crystal	symmetry	case	method	remark	result
HgZnTe2	R-3m	-	r²SCAN	doubtful	unit-cell edge length c 20.66 angstrom
LiInS2	P3m1	-	GGA-PBEsol	doubtful	unit-cell edge length c 6.545 angstrom
CaMoS2Cl	I-4m2	uniaxially strained by -1.5% along [100]	DFT-LDA	-	unit-cell edge length c 15.63 angstrom; density 3.459 g/cc; ⟨d_NN⟩ 2.430 angstrom; shortest S–neighbor distance in the first coordination shell 2.255 angstrom; largest S–ligand distance in the first coordination shell 2.263 angstrom; mean strain normal to the load axis 0.449 %
CuMnSb	I-4m2	uniaxially strained by -4.5% along [100]	GGA-PBEsol	-	unit-cell edge length c 6.117 angstrom; density 7.555 g/cc; ⟨d_NN⟩ 2.570 angstrom; shortest Cu–neighbor distance in the first coordination shell 2.569 angstrom; largest Cu–ligand distance in the first coordination shell 2.593 angstrom; mean strain normal to the load axis 1.710 %